DFT results

| Compound | Symmetry | Functional | Lattice constant a [Å] | Lattice constant b [Å] | Lattice constant c [Å] | Density [g/cm³] | Mean distance to the nearest neighbour [Å] | Shortest distance from Co to its first shell of neighbours [Å] |
|---|---|---|---|---|---|---|---|---|
| Ti₇CoCu₈ | Pmm2 | r²SCAN | 3.098 | 12.19 | 5.821 | 6.816 | 2.528 | 2.441 |